Simulation summary

At the DFT (r2SCAN) level, Ni4MnLa (space group Cmmm) shows a formation energy of -0.25 eV per atom. Experiment gives Ni4MnLa (P6/mmm) a formation enthalpy of -133.9 kJ/mol (298 K). At the DFT (r2SCAN) level, KSn2IrS6 (space group C2/m) shows a formation energy of -0.79 eV per atom. At the r2SCAN+D4 level, C3H2N2Cl12 (space group P1) shows a formation energy of -0.20 eV per atom. At the DFT (r2SCAN) level, K2NiF4-type CdRb2Cl4 shows a formation energy of -1.90 eV per atom.